Within LDA, a two-dimensional crystal of ZrSn<sub>2</sub>SSe<sub>5</sub> [Cm, monoclinic] (layer count 1) (remark: doubtful) is found to have an EA of 5.82 eV. Within HISS, the (110) surface of TiMnPtAl [F-43m] (8.5 Å film) is found to have an EA of 4.32 eV.